DFT results

Compound & Symmetry & System & Method & Remark & Result \\
\hline
Zr5C4O & R-3m & - & DFT (r2SCAN) & - & mean density of states in a window of roughly ±0.2 eV centred on E$_F$ 0.292 states/eV per atom; Voigt–Reuss–Hill shear modulus 153.2 GPa; Young's modulus E in the Hill approximation 372.5 GPa; C$_{11}$ 439.2 GPa; C$_{12}$ 107.5 GPa; C$_{13}$ 118.9 GPa \\
Mg$_4$AuCu$_2$Al & C2/m & shear strain of +0.75% between the [100] and [010] directions & DFT-PBEsol & - & mean density of states in a window of roughly ±0.2 eV centred on E$_F$ 0.285 states/eV per atom; total energy per atom referenced to zero strain 0.108 meV per atom; shearing stress 0.274 GPa \\
SrNbF$_6$ & Fm$\bar{3}$m & -1.2% strain applied along the [110] axis & DFT-PBEsol & - & mean density of states in a window of roughly ±0.2 eV centred on E$_F$ 1.738 states/eV per atom; total energy per atom referenced to zero strain 0.442 meV per atom; tension-positive uniaxial stress -0.285 GPa \\
IrRh$_3$ & Pm$\bar{3}$m & - & DFT-PBEsol & - & mean density of states in a window of roughly ±0.2 eV centred on E$_F$ 1.243 states/eV per atom; average v$_F$ 4.889 10⁵ m/s; Voigt–Reuss–Hill shear modulus 188.9 GPa; Young's modulus E in the Hill approximation 472.7 GPa; C$_{11}$ 508.6 GPa; C$_{12}$ 220.4 GPa \\
Pd8Al & I4/mmm & at 3 GPa & DFT-PBEsol & - & mean density of states in a window of roughly ±0.2 eV centred on E$_F$ 1.052 states/eV per atom \\
Pd2NiGa & P4/mmm & - & WC & - & mean density of states in a window of roughly ±0.2 eV centred on E$_F$ 0.979 states/eV per atom; average v$_F$ 2.566 10⁵ m/s; spin polarization ratio near the Fermi energy -19.08 %; largest local spin magnetic moment μ$_{spin}$ 0.260 Bohr magnetons \\
Cr3Si-type Nb$_3$Si & - & (001) plane strained biaxially by -1.5% & DFT (r2SCAN) & - & mean density of states in a window of roughly ±0.2 eV centred on E$_F$ 1.092 states/eV per atom; average in-plane stress (σ$_{xx}$ + σ$_{yy}$)/2 (tensile > 0) -4.878 GPa \\
Ta7Ni & Im-3m & +2.25% biaxial strain in the (110) plane, other dimensions held & r2SCAN+rVV10+SOC & - & mean density of states in a window of roughly ±0.2 eV centred on E$_F$ 1.096 states/eV per atom \\
FeCoAl2 & P4/mmm & - & WC & - & mean density of states in a window of roughly ±0.2 eV centred on E$_F$ 0.736 states/eV per atom; average v$_F$ 2.876 10⁵ m/s; spin polarization ratio near the Fermi energy -56.09 %; largest local spin magnetic moment μ$_{spin}$ 0.546 Bohr magnetons \\
W & Fm$\bar{3}$m & - & hybrid DFT (HSE06) & - & mean density of states in a window of roughly ±0.2 eV centred on E$_F$ 1.061 states/eV per atom; average v$_F$ 5.436 10⁵ m/s \\
Mg$_2$PdO$_3$ & Immm & shear strain of +6.75% between the [100] and [010] directions & mBEEF & - & mean density of states in a window of roughly ±0.2 eV centred on E$_F$ 0.576 states/eV per atom \\
HfAl$_8$ & I4/mmm & - & MS0 & - & mean density of states in a window of roughly ±0.2 eV centred on E$_F$ 0.434 states/eV per atom \\
BaCa2Zn2CdSn & R3m & - & DFT (LDA) & - & mean density of states in a window of roughly ±0.2 eV centred on E$_F$ 0.667 states/eV per atom \\
TiCo$_4$Ge$_3$ & I4/mmm & - & optB88-vdW & - & mean density of states in a window of roughly ±0.2 eV centred on E$_F$ 0.910 states/eV per atom; spin polarization ratio near the Fermi energy -44.58 %; largest local spin magnetic moment μ$_{spin}$ 0.717 Bohr magnetons \\
Ge$_2$Te & Cmcm & - & mBEEF & - & mean density of states in a window of roughly ±0.2 eV centred on E$_F$ 0.101 states/eV per atom \\
Sr$_2$IrPt$_3$In$_4$ & P$\bar{4}$m2 & under 1.5 GPa pressure & DFT (LDA) & - & mean density of states in a window of roughly ±0.2 eV centred on E$_F$ 0.492 states/eV per atom \\
AgCuCoSn & Pmmm & - & hybrid DFT (HSE06) & - & mean density of states in a window of roughly ±0.2 eV centred on E$_F$ 0.351 states/eV per atom; average v$_F$ 6.018 10⁵ m/s \\
RuCu3Al3 & R3m & - & DFT-PBEsol & - & mean density of states in a window of roughly ±0.2 eV centred on E$_F$ 0.506 states/eV per atom \\
LaNd$_2$SnO & P4/mmm & - & PBEsol+SOC & - & mean density of states in a window of roughly ±0.2 eV centred on E$_F$ 2.417 states/eV per atom; largest local spin magnetic moment μ$_{spin}$ 3.227 Bohr magnetons; magnitude of the largest atomic orbital magnetic moment 1.956 Bohr magnetons \\
A15 V$_3$Au & Pm$\bar{3}$n & - & HSE12 & - & mean density of states in a window of roughly ±0.2 eV centred on E$_F$ 0.387 states/eV per atom \\
Sc$_2$InTe & R3m & - & DFT (r2SCAN) & - & mean density of states in a window of roughly ±0.2 eV centred on E$_F$ 0.738 states/eV per atom; average v$_F$ 2.748 10⁵ m/s \\
Sn5Ge2Pb3 & R3m & - & DFT-PBEsol & doubtful & mean density of states in a window of roughly ±0.2 eV centred on E$_F$ 0.250 states/eV per atom \\
NiReS4 & Cmmm & - & DFT-PBEsol & - & mean density of states in a window of roughly ±0.2 eV centred on E$_F$ 0.718 states/eV per atom \\
InPbSb & P6$_3$mc & - & DFT (r2SCAN) & - & mean density of states in a window of roughly ±0.2 eV centred on E$_F$ 0.353 states/eV per atom \\
V$_3$MoC$_4$ & P4/mmm & in the unit cell of V$_3$CrC$_4$ & r2SCAN+rVV10 & - & mean density of states in a window of roughly ±0.2 eV centred on E$_F$ 0.482 states/eV per atom \\
SrPbCu2As2 & P-3m1 & - & hybrid DFT (HSE06) & - & mean density of states in a window of roughly ±0.2 eV centred on E$_F$ 0.110 states/eV per atom \\
Ta$_2$Al$_3$ & Cmcm & under 20 GPa pressure & OFR2 & - & mean density of states in a window of roughly ±0.2 eV centred on E$_F$ 0.532 states/eV per atom \\
Au2Pb3 & P63/mmc & +1% biaxial strain in the (0001) plane, other dimensions held & DFT-PBEsol & - & mean density of states in a window of roughly ±0.2 eV centred on E$_F$ 0.508 states/eV per atom; total energy per atom referenced to zero strain 2.265 meV per atom; average in-plane stress (σ$_{xx}$ + σ$_{yy}$)/2 (tensile > 0) 1.328 GPa \\
D022 VPd3 & I4/mmm & - & optPBE-vdW & not the ground state & mean density of states in a window of roughly ±0.2 eV centred on E$_F$ 0.862 states/eV per atom; average v$_F$ 2.875 10⁵ m/s; spin polarization ratio near the Fermi energy 37.39 %; largest local spin magnetic moment μ$_{spin}$ 0.681 Bohr magnetons \\
Y4SiGeS2 & Cmmm & - & DFT-PBEsol & - & mean density of states in a window of roughly ±0.2 eV centred on E$_F$ 0.188 states/eV per atom \\
Nb$_7$Mo & I4/mmm & - & DFT-PBEsol & - & mean density of states in a window of roughly ±0.2 eV centred on E$_F$ 1.275 states/eV per atom; Voigt–Reuss–Hill shear modulus 26.80 GPa; Young's modulus E in the Hill approximation 76.83 GPa; C$_{11}$ 222.7 GPa; C$_{12}$ 205.0 GPa; C$_{13}$ 149.7 GPa \\
L12 Pt$_3$Al & - & (110) plane strained biaxially by +0.8% & MN12-SX & - & mean density of states in a window of roughly ±0.2 eV centred on E$_F$ 0.499 states/eV per atom; average v$_F$ 5.249 10⁵ m/s \\